Relaxed structures from a DFT study of Cr on Pt's site at the 1/2⟨110⟩ 60° dislocation in Pt (Fm-3m)

They can include metastable forms and reference structures, such as a clean host or a free molecule. Learned potentials proposed many of the starting structures, and made any amorphous part.

The defect in the dipole's cell (CrPt629, net moment 1.4 μB), relaxed in PBEsol with the first 426 atoms held:
630
Lattice="42.2779 0 -0.6929 1.1936 27.1104 0.6847 0 0 8.3149" pbc="T T T"
Pt 24.826 0.915 -0.37
Pt 19.886 1.14 -0.294
Pt 26.504 3.087 -0.287
Pt 14.929 1.365 -0.198
Pt 28.166 5.28 -0.194
Pt 23.306 5.441 -0.23
Pt 25.012 7.633 -0.173
Pt 39.349 7.726 -0.17
Pt 31.406 2.979 -0.138
Pt 41.211 3.319 -0.053
Pt 33.006 5.25 -0.098
Pt 37.839 5.403 -0.083
Pt 29.799 7.508 -0.136
Pt 34.577 7.553 -0.115
Pt 26.667 9.852 -0.117
Pt 36.293 3.096 -0.031
Pt 23.578 12.271 -0.046
Pt 20.491 14.74 0.061
Pt 22.11 16.962 0.119
Pt 6.497 8.136 0.16
Pt 23.827 19.183 0.162
Pt 19.104 19.406 0.208
Pt 20.867 21.591 0.25
Pt 3.283 10.302 0.276
Pt 22.611 23.738 0.27
Pt 24.325 25.874 0.278
Pt 1.832 7.935 0.397
Pt 19.376 26.111 0.375
Pt 3.902 3.552 0.641
Pt 0.425 5.613 0.55
Pt 2.385 1.282 0.67
Pt 5.384 5.79 0.67
Pt 7.409 1.505 0.841
Pt 27.291 0.828 1.023
Pt 22.359 1.022 1.047
Pt 17.409 1.259 1.143
Pt 24.053 3.176 1.091
Pt 12.444 1.446 1.191
Pt 28.954 3.017 1.151
Pt 19.124 3.394 1.151
Pt 9.064 3.68 1.159
Pt 30.59 5.237 1.244
Pt 25.738 5.352 1.16
Pt 20.866 5.542 1.173
Pt 15.929 5.752 1.247
Pt 27.405 7.556 1.227
Pt 22.625 7.728 1.214
Pt 41.734 7.829 1.162
Pt 33.849 3.011 1.324
Pt 14.135 3.605 1.255
Pt 35.419 5.313 1.308
Pt 40.266 5.507 1.277
Pt 10.762 5.854 1.346
Pt 32.19 7.507 1.269
Pt 36.963 7.631 1.253
Pt 17.899 7.949 1.26
Pt 13.284 8.148 1.343
Pt 24.306 9.941 1.27
Pt 19.616 10.17 1.302
Pt 25.925 12.167 1.324
Pt 42.171 1.156 1.377
Pt 38.747 3.204 1.353
Pt 8.763 8.133 1.436
Pt 14.958 10.408 1.369
Pt 21.236 12.392 1.36
Pt 16.558 12.638 1.411
Pt 22.828 14.614 1.423
Pt 2.049 26.11 1.411
Pt 7.009 26.345 1.436
Pt 10.299 10.499 1.458
Pt 11.866 12.784 1.473
Pt 18.149 14.861 1.467
Pt 13.451 15.044 1.499
Pt 8.742 15.061 1.545
Pt 19.773 17.083 1.526
Pt 15.062 17.283 1.539
Pt 10.327 17.362 1.539
Pt 7.154 19.589 1.536
Pt 3.893 21.74 1.505
Pt 8.726 21.892 1.52
Pt 5.439 24.047 1.453
Pt 5.625 10.413 1.583
Pt 7.17 12.741 1.56
Pt 4.032 14.919 1.631
Pt 5.595 17.263 1.58
Pt 21.477 19.298 1.577
Pt 16.719 19.502 1.596
Pt 11.931 19.631 1.558
Pt 23.322 21.483 1.603
Pt 13.566 21.857 1.617
Pt 25.098 23.625 1.606
Pt 10.327 24.161 1.561
Pt 4.186 8.041 1.68
Pt 0.937 10.184 1.742
Pt 2.468 12.557 1.679
Pt 18.426 21.693 1.653
Pt 20.14 23.853 1.695
Pt 15.229 24.049 1.711
Pt 21.849 25.993 1.715
Pt 11.971 26.372 1.709
Pt 16.908 26.219 1.792
Pt 2.878 5.714 1.933
Pt 1.406 3.435 2.005
Pt 4.893 1.414 2.082
Pt 6.46 3.672 2.175
Pt 24.826 0.915 2.402
Pt 19.886 1.14 2.478
Pt 9.943 1.492 2.474
Pt 26.504 3.087 2.484
Pt 21.594 3.28 2.498
Pt 23.306 5.441 2.541
Pt 14.929 1.365 2.573
Pt 31.406 2.979 2.634
Pt 16.637 3.508 2.587
Pt 28.166 5.28 2.577
Pt 18.411 5.65 2.59
Pt 8.079 5.824 2.644
Pt 29.799 7.508 2.636
Pt 25.012 7.633 2.599
Pt 39.349 7.726 2.602
Pt 20.252 7.835 2.617
Pt 36.293 3.096 2.741
Pt 41.211 3.319 2.719
Pt 11.615 3.668 2.662
Pt 33.006 5.25 2.674
Pt 37.839 5.403 2.688
Pt 13.394 5.828 2.683
Pt 34.577 7.553 2.657
Pt 15.576 8.061 2.684
Pt 26.667 9.852 2.654
Pt 21.955 10.049 2.667
Pt 17.285 10.295 2.717
Pt 23.578 12.271 2.726
Pt 11.017 8.177 2.773
Pt 12.629 10.482 2.798
Pt 18.898 12.518 2.77
Pt 14.214 12.732 2.826
Pt 20.491 14.74 2.833
Pt 2.986 23.939 2.84
Pt 4.534 26.236 2.789
Pt 6.497 8.136 2.932
Pt 7.97 10.47 2.898
Pt 9.519 12.784 2.899
Pt 15.803 14.967 2.87
Pt 11.096 15.078 2.904
Pt 22.11 16.962 2.891
Pt 17.423 17.193 2.923
Pt 7.96 17.331 2.938
Pt 12.695 17.344 2.923
Pt 23.827 19.183 2.934
Pt 4.767 19.512 2.939
Pt 9.541 19.634 2.925
Pt 6.312 21.83 2.886
Pt 11.142 21.902 2.95
Pt 7.883 24.131 2.87
Pt 9.486 26.403 2.935
Pt 3.283 10.302 3.048
Pt 4.817 12.664 3.001
Pt 6.387 15.004 2.968
Pt 19.104 19.406 2.98
Pt 14.325 19.58 2.967
Pt 20.867 21.591 3.021
Pt 15.994 21.783 3.035
Pt 22.611 23.738 3.042
Pt 12.779 24.121 3.044
Pt 24.325 25.874 3.05
Pt 17.681 23.958 3.103
Pt 19.376 26.111 3.147
Pt 1.832 7.935 3.169
Pt 14.443 26.308 3.173
Pt 0.425 5.613 3.322
Pt 2.385 1.282 3.441
Pt 3.902 3.552 3.412
Pt 5.385 5.79 3.442
Pt 7.409 1.505 3.613
Pt 27.291 0.828 3.794
Pt 22.359 1.022 3.818
Pt 17.409 1.259 3.915
Pt 28.954 3.017 3.923
Pt 24.053 3.176 3.863
Pt 19.124 3.394 3.923
Pt 9.064 3.68 3.931
Pt 25.738 5.352 3.931
Pt 20.866 5.543 3.944
Pt 41.734 7.829 3.933
Pt 12.444 1.446 3.963
Pt 14.135 3.605 4.027
Pt 30.59 5.237 4.016
Pt 40.266 5.507 4.048
Pt 15.929 5.752 4.018
Pt 32.19 7.507 4.04
Pt 27.405 7.556 3.998
Pt 36.963 7.631 4.025
Pt 22.625 7.728 3.986
Pt 17.9 7.949 4.032
Pt 24.306 9.941 4.042
Pt 42.171 1.156 4.149
Pt 33.849 3.011 4.096
Pt 38.747 3.204 4.125
Pt 35.419 5.313 4.079
Pt 10.763 5.854 4.118
Pt 13.284 8.148 4.114
Pt 19.616 10.17 4.074
Pt 14.958 10.408 4.14
Pt 25.925 12.167 4.095
Pt 21.236 12.392 4.132
Pt 8.763 8.133 4.208
Pt 10.299 10.499 4.23
Pt 16.558 12.638 4.183
Pt 11.866 12.784 4.245
Pt 22.828 14.614 4.195
Pt 18.149 14.861 4.239
Pt 5.439 24.047 4.225
Pt 2.049 26.11 4.182
Pt 7.009 26.345 4.208
Pt 7.17 12.741 4.331
Pt 13.451 15.044 4.271
Pt 8.742 15.061 4.316
Pt 19.773 17.083 4.298
Pt 15.062 17.283 4.311
Pt 10.327 17.362 4.311
Pt 21.477 19.298 4.349
Pt 7.153 19.589 4.308
Pt 11.931 19.631 4.33
Pt 3.893 21.74 4.277
Pt 8.726 21.892 4.292
Pt 10.327 24.161 4.332
Pt 5.625 10.413 4.355
Pt 2.468 12.557 4.45
Pt 4.032 14.919 4.403
Pt 5.595 17.263 4.352
Pt 16.719 19.502 4.367
Pt 23.322 21.483 4.375
Pt 18.426 21.693 4.425
Pt 13.566 21.857 4.389
Pt 25.097 23.625 4.377
Pt 4.186 8.041 4.452
Pt 0.937 10.184 4.514
Pt 20.14 23.853 4.467
Pt 15.229 24.049 4.482
Pt 21.849 25.992 4.487
Pt 11.971 26.372 4.48
Pt 16.908 26.219 4.564
Pt 2.878 5.714 4.705
Pt 1.406 3.435 4.777
Pt 4.894 1.414 4.854
Pt 6.46 3.672 4.947
Pt 24.826 0.915 5.174
Pt 19.886 1.14 5.25
Pt 9.943 1.492 5.246
Pt 14.929 1.365 5.345
Pt 26.504 3.087 5.256
Pt 21.594 3.28 5.27
Pt 28.166 5.28 5.349
Pt 23.306 5.441 5.313
Pt 31.406 2.979 5.406
Pt 16.638 3.508 5.359
Pt 11.615 3.668 5.433
Pt 33.006 5.25 5.445
Pt 18.412 5.65 5.362
Pt 8.079 5.824 5.416
Pt 29.799 7.508 5.408
Pt 25.012 7.633 5.37
Pt 34.577 7.553 5.428
Pt 39.349 7.726 5.373
Pt 20.252 7.835 5.389
Pt 26.667 9.852 5.426
Pt 21.955 10.049 5.439
Pt 36.293 3.096 5.513
Pt 41.211 3.319 5.491
Pt 37.839 5.403 5.46
Pt 13.394 5.828 5.455
Pt 15.576 8.061 5.456
Pt 11.017 8.177 5.545
Pt 17.285 10.295 5.489
Pt 23.578 12.271 5.498
Pt 18.898 12.518 5.542
Pt 12.629 10.482 5.569
Pt 14.214 12.732 5.597
Pt 20.491 14.74 5.604
Pt 15.803 14.967 5.641
Pt 2.986 23.939 5.612
Pt 7.883 24.131 5.642
Pt 4.534 26.236 5.56
Pt 6.497 8.136 5.703
Pt 7.97 10.47 5.67
Pt 9.519 12.784 5.67
Pt 6.387 15.004 5.739
Pt 11.096 15.078 5.675
Pt 22.11 16.962 5.663
Pt 17.423 17.193 5.695
Pt 7.96 17.331 5.71
Pt 12.695 17.344 5.695
Pt 23.827 19.183 5.705
Pt 4.767 19.512 5.711
Pt 9.541 19.634 5.697
Pt 14.325 19.58 5.739
Pt 6.312 21.83 5.658
Pt 11.142 21.902 5.722
Pt 9.486 26.403 5.706
Pt 3.283 10.302 5.819
Pt 4.817 12.664 5.772
Pt 19.104 19.406 5.751
Pt 20.867 21.591 5.793
Pt 15.994 21.783 5.807
Pt 22.61 23.738 5.813
Pt 12.779 24.121 5.815
Pt 24.325 25.874 5.822
Pt 1.832 7.935 5.94
Pt 17.68 23.958 5.875
Pt 19.376 26.111 5.919
Pt 14.443 26.308 5.944
Pt 0.425 5.613 6.093
Pt 2.385 1.282 6.213
Pt 3.902 3.552 6.184
Pt 5.385 5.79 6.213
Pt 7.409 1.505 6.384
Pt 27.291 0.828 6.566
Pt 22.359 1.022 6.59
Pt 24.053 3.176 6.634
Pt 17.409 1.259 6.687
Pt 12.444 1.446 6.735
Pt 28.954 3.017 6.695
Pt 19.124 3.394 6.695
Pt 9.064 3.68 6.702
Pt 25.738 5.352 6.703
Pt 20.866 5.543 6.716
Pt 41.734 7.829 6.705
Pt 14.135 3.605 6.798
Pt 30.59 5.237 6.788
Pt 40.266 5.507 6.82
Pt 15.929 5.752 6.79
Pt 32.19 7.507 6.812
Pt 27.405 7.556 6.77
Pt 36.963 7.631 6.797
Pt 22.625 7.728 6.758
Pt 17.9 7.949 6.803
Pt 24.306 9.941 6.814
Pt 19.616 10.17 6.846
Pt 42.171 1.156 6.921
Pt 33.849 3.011 6.867
Pt 38.747 3.204 6.897
Pt 35.419 5.313 6.851
Pt 10.762 5.854 6.889
Pt 13.284 8.148 6.886
Pt 14.958 10.408 6.912
Pt 25.925 12.167 6.867
Pt 21.236 12.392 6.904
Pt 8.763 8.133 6.98
Pt 10.299 10.499 7.002
Pt 16.558 12.638 6.954
Pt 11.866 12.784 7.017
Pt 22.828 14.614 6.966
Pt 18.149 14.861 7.011
Pt 13.451 15.044 7.042
Pt 3.893 21.74 7.048
Pt 5.439 24.047 6.996
Pt 2.049 26.11 6.954
Pt 7.009 26.345 6.979
Pt 5.625 10.413 7.126
Pt 7.17 12.741 7.103
Pt 8.742 15.061 7.088
Pt 19.773 17.083 7.07
Pt 5.595 17.263 7.123
Pt 15.062 17.283 7.083
Pt 10.327 17.362 7.083
Pt 21.477 19.298 7.12
Pt 16.719 19.502 7.139
Pt 7.153 19.589 7.08
Pt 11.931 19.631 7.101
Pt 23.322 21.483 7.147
Pt 8.726 21.892 7.063
Pt 25.097 23.625 7.149
Pt 10.327 24.161 7.104
Pt 4.186 8.041 7.224
Pt 2.468 12.557 7.222
Pt 4.032 14.919 7.174
Pt 18.426 21.693 7.196
Pt 13.566 21.857 7.16
Pt 20.14 23.853 7.239
Pt 0.937 10.184 7.286
Pt 15.229 24.049 7.254
Pt 21.849 25.992 7.259
Pt 16.908 26.219 7.336
Pt 11.971 26.372 7.252
Pt 1.406 3.435 7.549
Pt 2.878 5.714 7.477
Pt 4.893 1.414 7.625
Pt 6.46 3.672 7.718
Pt 9.943 1.492 8.018
Pt 21.594 3.28 8.042
Pt 16.637 3.508 8.131
Pt 18.411 5.65 8.134
Pt 11.615 3.668 8.205
Pt 8.079 5.824 8.187
Pt 13.393 5.828 8.227
Pt 20.252 7.835 8.16
Pt 15.576 8.061 8.227
Pt 21.955 10.049 8.211
Pt 11.017 8.177 8.317
Pt 17.285 10.295 8.261
Pt 12.629 10.482 8.341
Pt 18.898 12.518 8.314
Pt 4.533 26.236 8.332
Pt 7.97 10.47 8.442
Pt 14.214 12.732 8.369
Pt 9.519 12.784 8.442
Pt 15.803 14.967 8.413
Pt 11.096 15.078 8.447
Pt 6.312 21.83 8.429
Pt 2.986 23.939 8.384
Pt 7.883 24.131 8.414
Pt 4.817 12.664 8.544
Pt 6.387 15.004 8.511
Pt 17.423 17.193 8.467
Pt 7.96 17.331 8.482
Pt 12.695 17.344 8.467
Pt 4.767 19.512 8.483
Pt 9.541 19.634 8.468
Pt 14.325 19.58 8.511
Pt 11.142 21.902 8.493
Pt 9.485 26.403 8.478
Pt 15.994 21.783 8.578
Pt 17.68 23.958 8.647
Pt 12.779 24.121 8.587
Pt 14.443 26.308 8.716
Pt 29.762 0.766 -0.286
Pt 40.859 10.075 -0.264
Pt 42.397 12.443 -0.335
Pt 39.258 14.593 -0.259
Pt 36.134 9.885 -0.16
Pt 37.696 12.234 -0.211
Pt 31.405 9.777 -0.118
Pt 28.277 12.093 -0.077
Pt 32.989 12.086 -0.125
Pt 29.863 14.352 -0.054
Pt 34.559 14.427 -0.143
Pt 34.725 0.795 -0.011
Pt 39.685 1.033 0.012
Pt 25.169 14.497 0.01
Pt 31.432 16.64 -0.04
Pt 32.997 18.993 -0.048
Pt 26.77 16.729 0.052
Pt 28.449 18.989 0.075
Pt 31.004 21.277 0.07
Pt 25.811 21.383 0.175
Pt 27.605 23.529 0.166
Pt 29.293 25.689 0.231
Pt 32.679 23.462 0.261
Pt 34.328 25.633 0.587
Pt 36.342 21.36 0.766
Pt 37.833 23.589 0.793
Pt 42.798 23.823 0.782
Pt 39.349 25.861 0.755
Pt 41.304 21.527 0.876
Pt 39.884 19.209 1.019
Pt 40.048 12.332 1.115
Pt 41.605 14.704 1.061
Pt 38.432 16.857 1.135
Pt 38.499 9.969 1.18
Pt 35.343 12.148 1.222
Pt 36.909 14.489 1.189
Pt 35.239 19.007 1.203
Pt 32.249 0.738 1.262
Pt 29.035 9.793 1.27
Pt 33.771 9.814 1.254
Pt 30.634 12.061 1.288
Pt 32.21 14.358 1.292
Pt 33.757 16.676 1.293
Pt 37.201 0.907 1.407
Pt 27.514 14.404 1.366
Pt 29.098 16.656 1.393
Pt 30.715 18.957 1.42
Pt 24.441 16.838 1.475
Pt 26.154 19.073 1.509
Pt 28.357 21.309 1.506
Pt 33.657 21.31 1.537
Pt 30.129 23.467 1.529
Pt 2.38 19.418 1.588
Pt 26.807 25.769 1.62
Pt 0.867 17.071 1.683
Pt 31.792 25.651 1.721
Pt 35.275 23.47 2.032
Pt 36.843 25.728 2.119
Pt 41.84 25.985 2.124
Pt 40.326 23.704 2.194
Pt 42.278 19.314 2.335
Pt 38.851 21.423 2.27
Pt 42.397 12.443 2.437
Pt 40.784 16.963 2.445
Pt 29.762 0.767 2.486
Pt 40.859 10.075 2.508
Pt 39.255 14.591 2.51
Pt 37.523 19.104 2.509
Pt 36.134 9.88 2.611
Pt 32.989 12.084 2.647
Pt 37.698 12.216 2.56
Pt 34.558 14.406 2.631
Pt 36.096 16.738 2.607
Pt 31.405 9.779 2.654
Pt 28.278 12.093 2.694
Pt 29.861 14.353 2.719
Pt 31.426 16.64 2.732
Pt 32.988 19.001 2.739
Pt 34.725 0.796 2.762
Pt 39.684 1.032 2.784
Pt 25.169 14.496 2.782
Pt 26.769 16.727 2.824
Pt 30.986 21.279 2.842
Pt 28.443 18.99 2.852
Pt 25.809 21.382 2.946
Pt 1.466 21.638 2.916
Pt 27.604 23.529 2.937
Pt 3.229 17.174 3.009
Pt 32.674 23.464 3.031
Pt 29.292 25.69 3.002
Pt 1.678 14.815 3.076
Pt 34.329 25.636 3.361
Pt 36.346 21.343 3.538
Pt 39.349 25.859 3.528
Pt 41.303 21.526 3.647
Pt 37.831 23.585 3.564
Pt 42.797 23.822 3.555
Pt 41.604 14.704 3.831
Pt 39.891 19.208 3.789
Pt 40.048 12.331 3.886
Pt 38.435 16.848 3.915
Pt 32.25 0.736 4.035
Pt 29.035 9.793 4.042
Pt 33.771 9.814 4.027
Pt 38.498 9.968 3.955
Pt 35.343 12.145 3.996
Pt 36.909 14.483 3.96
Pt 30.634 12.061 4.061
Pt 27.514 14.404 4.138
Pt 32.21 14.359 4.065
Pt 33.752 16.679 4.062
Pt 35.223 19.008 4.071
Pt 37.199 0.906 4.178
Pt 29.1 16.656 4.167
Pt 24.442 16.838 4.247
Pt 30.729 18.956 4.185
Pt 26.153 19.073 4.281
Pt 28.348 21.309 4.28
Pt 33.648 21.314 4.305
Pt 30.126 23.469 4.301
Pt 2.381 19.418 4.361
Pt 26.806 25.769 4.391
Pt 0.866 17.07 4.454
Pt 31.792 25.649 4.492
Pt 35.282 23.457 4.806
Pt 36.844 25.723 4.892
Pt 41.838 25.983 4.896
Pt 38.83 21.414 5.044
Pt 40.312 23.698 4.966
Pt 42.269 19.314 5.107
Pt 42.398 12.443 5.208
Pt 40.787 16.963 5.216
Pt 29.763 0.766 5.258
Pt 40.86 10.075 5.28
Pt 37.695 12.232 5.333
Pt 39.257 14.59 5.281
Pt 37.513 19.096 5.298
Pt 31.404 9.778 5.425
Pt 36.134 9.884 5.385
Pt 32.988 12.086 5.42
Pt 34.558 14.422 5.405
Pt 36.088 16.768 5.393
Pt 34.725 0.794 5.533
Pt 28.277 12.092 5.465
Pt 29.863 14.352 5.491
Pt 31.435 16.643 5.505
Pt 39.683 1.031 5.555
Pt 25.169 14.497 5.553
Pt 26.771 16.729 5.595
Pt 28.452 18.989 5.62
Pt 33.023 19.018 5.56
Pt 30.973 21.279 5.612
Pt 25.807 21.383 5.718
Pt 1.463 21.636 5.688
Pt 27.603 23.529 5.709
Pt 1.677 14.815 5.847
Pt 3.229 17.174 5.781
Pt 32.677 23.457 5.804
Pt 29.293 25.689 5.775
Pt 34.329 25.63 6.131
Pt 36.275 21.263 6.318
Pt 37.816 23.57 6.34
Pt 42.794 23.822 6.325
Pt 39.347 25.86 6.298
Pt 41.296 21.527 6.416
Pt 41.605 14.705 6.603
Pt 39.882 19.208 6.564
Pt 38.497 9.974 6.725
Pt 40.048 12.333 6.658
Pt 36.908 14.502 6.733
Pt 38.445 16.847 6.685
Pt 32.25 0.735 6.806
Pt 29.034 9.792 6.814
Pt 33.771 9.815 6.798
Pt 30.631 12.055 6.832
Pt 35.342 12.153 6.768
Pt 32.209 14.357 6.836
Pt 33.771 16.716 6.833
Cr 35.236 18.955 6.793
Pt 37.199 0.906 6.95
Pt 27.514 14.405 6.91
Pt 29.102 16.656 6.937
Pt 24.442 16.839 7.018
Pt 30.724 18.957 6.955
Pt 26.154 19.074 7.052
Pt 2.378 19.418 7.132
Pt 28.35 21.308 7.052
Pt 33.645 21.28 7.075
Pt 30.128 23.466 7.074
Pt 0.866 17.072 7.226
Pt 26.807 25.769 7.163
Pt 31.793 25.646 7.263
Pt 35.272 23.45 7.566
Pt 40.32 23.704 7.735
Pt 36.84 25.721 7.662
Pt 41.839 25.985 7.668
Pt 38.846 21.424 7.813
Pt 42.267 19.315 7.878
Pt 40.789 16.963 7.991
Pt 37.483 19.123 8.01
Pt 36.094 16.782 8.132
Pt 1.462 21.637 8.458
Pt 1.677 14.815 8.619
Pt 3.229 17.174 8.552
